Calculated properties

DFT-r2SCAN predicts that Si: the Si(001) surface with 3 O and 3 H added, structure 06ed01 has an energy difference ΔE with respect to the starting configuration of -0.67 eV.